BeO(101̄0) (P6₃mc)/AlGaN₂(010) (Pmc2₁) [wurtzite (10-10)]
functional: r2SCAN+rVV10
interfacial work of separation: 0.97 J/m^2
shortest interatomic distance across the interface: 1.70 Å
interface dipole: -0.02 eV

ScAs(100) (Fm3̄m)/Zr₃AlN(010) (Cmcm)
functional: r2SCAN+rVV10
interfacial work of separation: 2.53 J/m^2
shortest interatomic distance across the interface: 2.63 Å
V_CPD: 0.31 eV

Ra(100) (Im3̄m)/ZrO₂(100) (Pca2₁)
functional: r2SCAN+rVV10
remark: this method failed a lab check: work of separation
interfacial work of separation: 0.87 J/m^2

Ag₂O₃(110) (Fdd2)/Si₃N₄(101̄0) (P6₃/m)
functional: r2SCAN+rVV10
interfacial work of separation: 2.99 J/m^2
shortest interatomic distance across the interface: 1.29 Å
interface dipole: 0.34 eV

TaB₂(101̄1) (P6/mmm)/BaZnO₂(101̄0) (P3₁21)
functional: r2SCAN+rVV10
remark: this method failed a lab check: work of separation
interfacial work of separation: 1.59 J/m^2

Nb₃B₄(001) (Immm)/LaMg₂(111) (Fd3̄m)
functional: r2SCAN+rVV10
interfacial work of separation: 2.75 J/m^2
shortest interatomic distance across the interface: 2.81 Å
V_CPD: 1.14 eV

VH₂(111) (Fm3̄m)/AlN(101̄0) (P6₃mc)
functional: r2SCAN+rVV10
remark: this method failed a lab check: work of separation
interfacial work of separation: 2.25 J/m^2

P63mc CdS(11-20) on P42/mmc PtS(101)
functional: r2SCAN+rVV10
interfacial work of separation: 1.03 J/m^2
shortest interatomic distance across the interface: 2.39 Å
interface dipole: 0.01 eV

ScAlN₂(100) (Pmc2₁) [wurtzite (11-20)]/MoTe₂(0001) (P6₃/mmc)
functional: r2SCAN+rVV10
interfacial work of separation: 0.52 J/m^2
shortest interatomic distance across the interface: 3.10 Å
interface dipole: -0.98 eV

BaB₂Se₆(001) (Cmce)/RbNdS₂(101̄1) (R3̄m)
functional: r2SCAN+rVV10
interfacial work of separation: 0.21 J/m^2
shortest interatomic distance across the interface: 3.42 Å
interface dipole: 0.60 eV

Fe₃C(011) (Pnma)/NiSb₂(010) (Pnnm)
functional: r2SCAN+rVV10
interfacial work of separation: 2.38 J/m^2
shortest interatomic distance across the interface: 2.48 Å
V_CPD: -0.70 eV

P-3m1 HfTe2(0001) on F-43m LiAlSi(110)
functional: r2SCAN+rVV10
remark: this method failed a lab check: work of separation
interfacial work of separation: 0.35 J/m^2

R-3m KHoS2(10-14) on Pnma SnS(100)
functional: r2SCAN+rVV10
interfacial work of separation: 0.48 J/m^2
shortest interatomic distance across the interface: 2.83 Å
interface dipole: -0.66 eV

TaNi₃(100) (Pmmn)/ZnV₂O₆(001) (C2/m)
functional: r2SCAN+rVV10
remark: this method failed a lab check: work of separation
interfacial work of separation: 1.85 J/m^2

In(101) on LiTaO3(10−10) (lithium niobate structure)
functional: r2SCAN+rVV10
remark: this method failed a lab check: a work of adhesion's change between two substrates
interfacial work of separation: 0.46 J/m^2
effective work of adhesion min(W_sep, 2γ_metal): 0.46 J/m^2
contact angle θ: 97 degrees

GeSb₂Te₄(0001) (R3̄m)/CaZnF₄(001) (I4₁/a)
functional: r2SCAN+rVV10
interfacial work of separation: 0.26 J/m^2
shortest interatomic distance across the interface: 3.15 Å
interface dipole: -0.06 eV

Li₃TaO₄(001) (C2/c)/Sr₄P₂O(110) (I4/mmm)
functional: r2SCAN+rVV10
interfacial work of separation: 1.00 J/m^2
shortest interatomic distance across the interface: 2.08 Å
interface dipole: 1.53 eV

Y₂C(0001) (R3̄m)/Bi₂Ir₂O₇(111) (Fd3̄m)
functional: r2SCAN+rVV10
interfacial work of separation: 5.03 J/m^2
shortest interatomic distance across the interface: 2.25 Å
V_CPD: -1.82 eV

YZn(110) (Pm3̄m)/ScVO₄(110) (I4₁/amd)
functional: r2SCAN+rVV10
remark: this method failed a lab check: work of separation
interfacial work of separation: 1.99 J/m^2

TiO₂(101) (I4₁/amd)/CaF₂(111) (Fm3̄m)
functional: r2SCAN+rVV10
interfacial work of separation: 0.66 J/m^2
shortest interatomic distance across the interface: 2.07 Å
interface dipole: 1.33 eV

V(110)/ZrO₂(111) (baddeleyite type)
functional: r2SCAN+rVV10
remark: this method failed a lab check: a work of adhesion's change between two substrates
interfacial work of separation: 2.49 J/m^2
effective work of adhesion min(W_sep, 2γ_metal): 2.49 J/m^2
contact angle θ: 99 degrees

Dy₂O₃(110) (Ia3̄)/Y₂O₃(110) (Ia3̄)
functional: r2SCAN+rVV10
interfacial work of separation: 3.09 J/m^2
shortest interatomic distance across the interface: 2.24 Å
interface dipole: -0.10 eV

BaMg₂As₂(101̄1) (P3̄m1)/ZrO₂(100) (P4₂/nmc)
functional: r2SCAN+rVV10
interfacial work of separation: 1.14 J/m^2
shortest interatomic distance across the interface: 1.95 Å
interface dipole: 0.07 eV

I41/amd Mo2N(001) on P63/mcm Y5Ge3(10-10)
functional: r2SCAN+rVV10
interfacial work of separation: 2.85 J/m^2
shortest interatomic distance across the interface: 2.38 Å
V_CPD: -0.49 eV